DFT results

With DFT (PBEsol), we obtain for MoTaN2 (P4/mmm, #123) a density of 12.39 g/cm^3, a mean NN distance of 2.166 Å, a lattice parameter along the a axis of 3.071 Å, a c-axis length of 4.333 Å and a mean bond length between the Ta site and its 6 nearest neighbours of 2.170 Å.